Compound, Symmetry, System, Functional, Remark, Result
cristobalite-like boron phosphate, -, Cu in an interstitial position (Cu_i), r2SCAN with HSE06 band edges, further charges may be stable, Ec − ε(-/+) 3.03 eV
CuAuGe, "P4/nmm, No. 129", -, DFT-r2SCAN, -, principal EFG component Vzz at the Au site -8.10 ×10²¹ V/m²; gold electric field gradient (EFG) asymmetry parameter 0.00
Sc2CoIr, "P4/mmm, No. 123", -, DFT-r2SCAN, -, principal EFG component Vzz at the Ir site -0.49 ×10²¹ V/m²; iridium electric field gradient (EFG) asymmetry parameter 0.00; magnitude of the Ir quadrupole coupling constant 9.67 MHz; position of the highest-frequency peak in the iridium NQR spectrum 4.83 MHz
HgCd2Te2Se, "Cmc21, No. 36", missing Hg atom (v_Hg), DD-RSH-CAM, -, ε(0/2+) − Ev 0.33 eV